Simulation summary

Calculations on F substituting for S in WMoSSe3 in R3m (1 in 4) with HSE06+D3(BJ) yield a computed gap between the highest occupied and lowest unoccupied levels of 0.000 eV.
Calculations on In2Ga5GeP2As6 in Amm2, No. 38 (dopants far apart) with r²SCAN+D3(BJ)-ATM yield a computed gap between the highest occupied and lowest unoccupied levels of 0.000 eV.
Calculations on a Se atom occupying a S lattice site (SeS) (site 1 of 3) in Ge2Sb4S3Te5 in Cm, No. 8 (1 in every 9 substituted) with DFT (LDA) yield a computed gap between the highest occupied and lowest unoccupied levels of 0.000 eV.
With DFT (LDA), we obtain for Ga4TeSe3 in Pmn2_1, No. 31 a computed gap between the highest occupied and lowest unoccupied levels of 0.106 eV.
With CAM-B3LYP, we obtain for CaV2O5 in P2_1/m, No. 11 a computed gap between the highest occupied and lowest unoccupied levels of 6.869 eV and a largest on-site spin moment of 0.783 μB.
Calculations on an In atom occupying a Sn lattice site (InSn) (site 2 of 2) in MgSn4Te5 in C2/m, No. 12 (1 in every 12 substituted) with rev-vdW-DF2 yield a computed gap between the highest occupied and lowest unoccupied levels of 0.000 eV.
Calculations on In substituting for Pd in PdSe2 in Pa-3 (1 in 8) with hybrid DFT (HSE06) yield a computed gap between the highest occupied and lowest unoccupied levels of 0.000 eV.
Calculations on a Sn atom occupying a Rh lattice site (SnRh) in a sheet of RhSbS3 (1 in every 8 substituted) with optB86b-vdW yield a computed gap between the highest occupied and lowest unoccupied levels of 0.000 eV.
With hybrid DFT (HSE06), we obtain for neutral O at an interstitial site (O_i) in Hg3SeTe2 in P3m1, No. 156 (36-atom simulation cell) a computed gap between the highest occupied and lowest unoccupied levels of 0.020 eV.
With DFT (r2SCAN), we obtain for an In atom occupying a Cd lattice site (InCd) (site 1 of 2) in Cd3HgSe2Te2 in Amm2, No. 38 (16.7% In-doped) a computed gap between the highest occupied and lowest unoccupied levels of 0.000 eV.
With N12, we obtain for a Sb atom occupying a Se lattice site (SbSe) (site 5 of 6) in Cd3Hg2ZnSe6 in Pm, No. 6 (1 in every 12 substituted) (remark: doubtful: the moment doesn't fit the electron count, so bands are partly filled on this k-mesh) a computed gap between the highest occupied and lowest unoccupied levels of 0.000 eV.
Calculations on a Sn atom occupying a Ge lattice site (SnGe) (site 3 of 12) in Ge3Si in Pm, No. 6 (1 in every 24 substituted) with DFT (PBEsol) yield a computed gap between the highest occupied and lowest unoccupied levels of 0.100 eV.
Calculations on a W atom occupying a Te lattice site (WTe) in InSiTe3 in P-31m, No. 162 (1 in every 18 substituted) with hybrid DFT (HSE06) (remark: doubtful: the moment doesn't fit the electron count, so bands are partly filled on this k-mesh) yield a computed gap between the highest occupied and lowest unoccupied levels of 0.000 eV, a total magnetization of the cell of 1 μB and a largest on-site spin moment of 0.931 μB.
Calculations on a Ga atom occupying a Hg lattice site (GaHg) in Cu2HgSiSTe3 in Cm, No. 8 (1 in every 4 substituted) with hybrid DFT (HSE06) yield a computed gap between the highest occupied and lowest unoccupied levels of 0.000 eV.
With DFT (PBEsol), we obtain for neutral H at an interstitial site (H_i) in Ag2Te2Se in P-1, No. 2 (30-atom simulation cell) a computed gap between the highest occupied and lowest unoccupied levels of 0.000 eV.
Calculations on an Ag atom occupying a Cu lattice site (AgCu) in ScCuHfSe4 in Imma, No. 74 (1 in every 4 substituted) with SCAN+rVV10 yield a computed gap between the highest occupied and lowest unoccupied levels of 0.129 eV.
With MS1, we obtain for a neutral Sn-site vacancy (VSn) in SnSi3Ge4 in Fmm2, No. 42 (32-atom simulation cell) a computed gap between the highest occupied and lowest unoccupied levels of 0.000 eV.
With hybrid DFT (HSE06), we obtain for a Pb atom occupying a Ga lattice site (PbGa) (site 2 of 3) in ScIn2Ga3N6 in P3m1, No. 156 (16.7% Pb-doped) a computed gap between the highest occupied and lowest unoccupied levels of 0.000 eV.
With hybrid DFT (HSE06), we obtain for a Cd atom occupying a Ga lattice site (CdGa) (site 3 of 3) in Ga3AlNAs3 in Pmm2, No. 25 (1 in every 12 substituted) a computed gap between the highest occupied and lowest unoccupied levels of 0.000 eV.
Calculations on a neutral Se vacancy (site 3 of 3) in Pt5S4Se6 in P-3m1 (60-atom cell) with HSE06+D3(BJ) yield a computed gap between the highest occupied and lowest unoccupied levels of 0.039 eV.
With WC, we obtain for a Cd atom occupying a Ta lattice site (CdTa) in TaAs (tantalum monoarsenide) in I4_1md, No. 109 (5.56% Cd-doped) a computed gap between the highest occupied and lowest unoccupied levels of 0.000 eV.
With DFT (PBEsol), we obtain for an Al atom occupying an In lattice site (AlIn) in In2Ga2PAs3 in Amm2, No. 38 (1 in every 8 substituted) a computed gap between the highest occupied and lowest unoccupied levels of 0.173 eV.
With r²SCAN-L, we obtain for a neutral Cr vacancy in 2H-CrS2 in P63/mmc (24-atom cell) a computed gap between the highest occupied and lowest unoccupied levels of 0.022 eV.
Calculations on Ca4ZnSn2 in R-3m, No. 166 with HISS yield a computed gap between the highest occupied and lowest unoccupied levels of 0.000 eV.